DFT results

phonons alone in r²SCAN, at 300 K run on ScZr3N4 (space group R-3m), spin-orbit: if heavy finished: phonon-limited resistivity at 300 K = 18.67 μΩ cm, mean free path of electrons at 300 K in r2SCAN, with any correction for spin-orbit coupling = 5.3 nm